Calculated properties

Compound  Symmetry  Case  Method  Surface energy [J m⁻²]
Ti2SiTe6  C2/m  (010) surface, 5.4 Å film  GGA-PBE  0.46
NbMo  Cmmm  (010) surface, 13.6 Å film  PET-OMat-S (machine-learned potential)  2.38
NiFe  R-3m  (11-20) surface, 6.2 Å film  EAM (force field)  1.89
tetragonal YOCl(100) surface  P4/nmm  7.8 Å slab  SevenNet-l3i5+D3(BJ) (machine-learned potential)  0.88